Computed values

## β-Ga2O3 [C2/m], Ca on Ga's site, on the 4i site with 6 O neighbours at a mean 2.00 Å
r²SCAN with HSE06 band edges + a polaron self-interaction correction results
remark: this method missed its lab check on levels
zero-phonon line energy E_ZPL for capture of an electron by the defect with charge 0: 2.96 eV
relaxation energy E_rel (electron capture, initial charge 0): 1.08 eV
mean phonon energy ħω for electron capture at q = 0: 56 meV
lower-bound Huang-Rhys factor for capture of an electron by the defect with charge 0: 19.3
classical nonradiative multiphonon (NMP) barrier for electron capture in charge state 0: 0.81 eV
luminescence band width at 300 K for capture of an electron by the defect with charge 0: 0.65 eV